With G0W0@ωB97X-D3(BJ)//ωB97X-D3(BJ), we obtain for gaseous guan (name: the neutral radical of the N,N'-diisopropyl-2-dimethylamidoguanidinato ligand) (remark: not checked against measurements) a binding energy of occupied level 25 (counted from the highest, with levels of like energy grouped) of 22.3 eV, a binding energy of occupied level 26 (counted from the highest, with levels of like energy grouped) of 22.9 eV, a binding energy of occupied level 27 (counted from the highest, with levels of like energy grouped) of 23.7 eV, a binding energy of occupied level 28 (counted from the highest, with levels of like energy grouped) of 24.6 eV, a binding energy of occupied level 29 (counted from the highest, with levels of like energy grouped) of 26.9 eV and a binding energy of occupied level 30 (counted from the highest, with levels of like energy grouped) of 27.6 eV. Calculations on gaseous Mo(CO)4(py) (name: tetracarbonyl(pyridine)molybdenum) with G0W0@ωB97X-D3(BJ)//ωB97X-D3(BJ) (remark: not checked against measurements) yield a binding energy of occupied level 25 (counted from the highest, with levels of like energy grouped) of 30.2 eV, a binding energy of occupied level 26 (counted from the highest, with levels of like energy grouped) of 32.9 eV and a binding energy of occupied level 27 (counted from the highest, with levels of like energy grouped) of 33.9 eV. With G0W0@ωB97X-D3(BJ)//ωB97X-D3(BJ), we obtain for gaseous Ni(MeCp)2 (name: bis(methylcyclopentadienyl)nickel) (remark: not checked against measurements) a binding energy of occupied level 25 (counted from the highest, with levels of like energy grouped) of 17.5 eV, a binding energy of occupied level 26 (counted from the highest, with levels of like energy grouped) of 17.8 eV, a binding energy of occupied level 27 (counted from the highest, with levels of like energy grouped) of 21.2 eV, a binding energy of occupied level 28 (counted from the highest, with levels of like energy grouped) of 22.2 eV, a binding energy of occupied level 29 (counted from the highest, with levels of like energy grouped) of 23.7 eV and a binding energy of occupied level 30 (counted from the highest, with levels of like energy grouped) of 26.8 eV. Calculations on gaseous CoCp(C2H4)2 (name: (cyclopentadienyl)bis(ethylene)cobalt) with G0W0@ωB97X-D3(BJ)//ωB97X-D3(BJ) (remark: not checked against measurements) yield a binding energy of occupied level 25 (counted from the highest, with levels of like energy grouped) of 27.1 eV. Calculations on gaseous Mo(EtCp)(CO)2(NO) (name: dicarbonyl(ethylcyclopentadienyl)(nitrosyl)molybdenum) with G0W0@ωB97X-D3(BJ)//ωB97X-D3(BJ) (remark: not checked against measurements) yield a binding energy of occupied level 25 (counted from the highest, with levels of like energy grouped) of 35.0 eV.